| crystal | symmetry | case | theory | result |
|---|---|---|---|---|
| K₃Rb₂CsTeS₂Se₃ | P1 | - | r2SCAN | theoretical band-gap energy 1.2 eV |
| BiAgO₃ | C2/m | - | PBEsol | formation energy from the elements -0.6 eV/atom |
| Rh₄As₄Se₃S | Cm | - | PBEsol | formation energy from the elements -0.6 eV/atom |
| Al3NPAs | P3m1 | at 8 GPa | r2SCAN0 | theoretical lowest direct bandgap 1.228 eV |
| RhNaCs₂Cl₆ | Fm-3m | - | PBEsol | bulk modulus K 24 GPa |
| Al₄Nb₂La | I4/mmm | - | HSE06 | theoretical band-gap energy 0.0 eV |
| TeAsBr | P63mc | - | r2SCAN | hole effective mass (harmonic mean over directions) 0.683 m0 |
| InAgC₄N₄ | P-43m | under an applied pressure of 3 GPa | HSE06 | theoretical lowest direct bandgap 5.661 eV |
| antifluorite Ca₂Si | - | - | PET-MAD-S 1.6 (machine-learned potential) | cell volume per atom 30 Å3/atom |
| Pt₂Co₃Al | P2/m | - | BLYP+SOC | total magnetic moment per atom 0.6 μ_B/atom |
| Al₂Ni₃Ca | P6/mmm | - | MACE-MPA-0 (machine-learned potential) | formation energy from the elements -0.5 eV/atom |
| Cu₄PtTa | F-43m | - | r2SCAN | theoretical band-gap energy 0.0 eV |